Within DD-PBE0 + transition-state theory with r2SCAN prefactors, O-vacancy defect in low-density a-InGaZnO4 (5.53 g cm⁻³) (168-atom cell, configuration 1) (remark: a learned potential made the glass; not checked against measurements) is found to have an activation energy of the defect's diffusivity (charge +2, 100 to 400 °C) of 1.46 eV and a log10 of the diffusivity's Arrhenius prefactor in cm²/s (charge +2, 100 to 400 °C) of -1.6.